Calculated properties

Compound; Symmetry; Functional; Vibrational free energy (50 K) [meV/atom]; Vibrational free energy (100 K) [meV/atom]; Vibrational free energy (200 K) [meV/atom]; Vibrational free energy (298 K) [meV/atom]; Vibrational free energy (600 K) [meV/atom]; Vibrational free energy (1000 K) [meV/atom]
Tutton's salt Cs2Mn(SO4)2·6H2O; -; r2SCAN+U; 169; 166; 156; 141; 68; -72
La6NiGe2S14; P3; DFT (r2SCAN); 35; 32; 14; -14; -141; -369
Zr5Te4; I4/m; DFT (r2SCAN); 26; 21; -1; -34; -179; -431
rhombohedral AuOF; #148; DFT (r2SCAN); 60; 56; 41; 18; -89; -286
apatite-type strontium chloride phosphate; -; DFT (r2SCAN); 75; 73; 62; 43; -49; -225
Ba2AgScO4; P4/mmm; DFT (r2SCAN); 46; 42; 26; 1; -117; -331
tetragonal AgTi2; #139; DFT (r2SCAN); 33; 30; 12; -16; -146; -376
tetragonal BiMgCa2N; #123; DFT (r2SCAN); 38; 35; 18; -8; -132; -354
monoclinic PuLiCs2I6; #12; r2SCAN+rVV10; 10; -2; -43; -96; -303; -637
sulphotsumoite (Bi3Te2S); -; r2SCAN+rVV10; 16; 7; -26; -71; -253; -554
trigonal NbTaMgBa3O9; #156; DFT (r2SCAN); 58; 56; 44; 25; -73; -259
hexagonal Ga2Mn3Tb3Si; #189; DFT (r2SCAN); 26; 22; 0.0; -32; -176; -427
tetragonal ZnBaAsF; #129; DFT (r2SCAN); 27; 22; 1; -32; -176; -426
La2MgIrO6; P21/c; DFT (r2SCAN); 59; 57; 46; 28; -67; -249
hexagonal FeMnSi; #189; DFT (r2SCAN); 46; 45; 33; 13; -91; -286
α-gallium oxyhydroxide; #62; DFT (r2SCAN); 134; 133; 128; 118; 58; -69
orthorhombic CdSiN2; #33; DFT (r2SCAN); 86; 85; 77; 63; -12; -163
trigonal TiLaSbO6; #149; DFT (r2SCAN); 67; 65; 56; 39; -48; -218
SrLa3V4O16; P-4m2; DFT (r2SCAN); 64; 62; 51; 31; -64; -246
orthorhombic chromium monoxide; #66; r2SCAN+U; 66; 64; 56; 40; -45; -214
monoclinic bismuth tetroxide; #15; DFT (r2SCAN); 55; 53; 39; 18; -86; -280
tetragonal ZnMgGeO4; #91; DFT (r2SCAN); 75; 74; 68; 55; -18; -170
MnAs2O6; P-31m; r2SCAN+U; 81; 80; 74; 61; -10; -157
NdB3O6; C2/c; DFT (r2SCAN); 112; 111; 105; 94; 32; -98